[r²SCAN] Ca3Mg2Al7 (R-3m, No. 166): N(EF) = 0.39 per eV per atom
[r²SCAN] Co3Cu2Ga8 (Cmmm, No. 65): N(EF) = 0.35 per eV per atom
[r²SCAN] ZrNiGe (Pnma): N(EF) = 0.17 per eV per atom
[r²SCAN] Hf3Zr3MnBi2 (P-62m): N(EF) = 0.46 per eV per atom
[r²SCAN] Mg2Cu2SbAs (Pm, No. 6): N(EF) = 0.067 per eV per atom
[r²SCAN] Sc3Zn (Immm, No. 71): N(EF) = 0.76 per eV per atom
[r²SCAN] Fe4Ir3Pd (Pmmm, No. 47): N(EF) = 0.46 per eV per atom
[r²SCAN] WMoRh2 (Pmm2): N(EF) = 0.71 per eV per atom
[r²SCAN] HfTiMo14 (Cmmm, No. 65): N(EF) = 0.49 per eV per atom
[r²SCAN] Cu4Au5Ge (P4/mmm): N(EF) = 0.29 per eV per atom
[r²SCAN] SrYSi3 (Cmcm, No. 63): N(EF) = 0.51 per eV per atom
[r²SCAN] Sc6SbSe2S3 (C2/m): N(EF) = 0.44 per eV per atom
[r²SCAN] Ca2AgZn2 (C2/c, No. 15): N(EF) = 0.66 per eV per atom
[r²SCAN] La8NiRh5 (I-4, No. 82): N(EF) = 0.62 per eV per atom
[r²SCAN] SrMg2PtSi (I4mm): N(EF) = 0.35 per eV per atom
[r²SCAN] Mg2Ir2Si3 (C2/m, No. 12): N(EF) = 0.24 per eV per atom
[r²SCAN] Ca4Mg2Zn3 (C2/m, No. 12): N(EF) = 0.70 per eV per atom
[r²SCAN] VNi12Ga3 (P4/mmm, No. 123): N(EF) = 0.53 per eV per atom
[r²SCAN] LaYCo (P2_1/m, No. 11): N(EF) = 1.07 per eV per atom
[r²SCAN] Pt3CrO8 (P63mc): N(EF) = 0.14 per eV per atom
[r²SCAN] Mg12CuIn3 (P4/mmm): N(EF) = 0.36 per eV per atom
[r²SCAN] SrRuIr2Ga4 (R-3m): N(EF) = 0.38 per eV per atom
[r2SCAN+rVV10] NaCl-type CeP: N(EF) = 1.22 per eV per atom
[r²SCAN] Ti5Ir4In (P4/mmm, No. 123): N(EF) = 0.58 per eV per atom